When an isolated slab with 6 metal-atom layers built from bulk ferroelectric Pca21 ZrO<sub>2</sub> in the (100) orientation (In-doped in the second cation plane, 2 Zr replaced and 1 O removed per 1×2 cell of 51 Å², no adsorbates, polar axis c) is calculated with one-shot HSE06 on r2SCAN+rVV10 orbitals and geometries (remark: the same calculation in r2SCAN+rVV10 missed its lab check; the doped film is only metastable with the dopants in the middle; includes a rearrangement of a face with the dopants in the middle), the segregation energy from the film's middle (negative if favorable) is -0.146 eV per In.